formula & symmetry & system & method & result \\
\hline
Ni4AgCuSn2 & Pm & - & PET-OMat-S (machine-learned potential) & G_H 41.61 GPa; Young's modulus (Voigt–Reuss–Hill average) 113.5 GPa \\
SnO & - & freestanding sheet & hybrid DFT (HSE06) & calculated minimum direct band gap 3.767 eV \\